DFT results

formula, symmetry, functional, remark, enthalpy of mixing ΔH_mix from the P6/mmm end members CaPt3Al2 and CaAu3Al2 [meV per atom]
orthorhombic Ca2PtAu5Al4, Cmmm, r2SCAN, doubtful: the cell and its end members may not have kept one structure, 7.986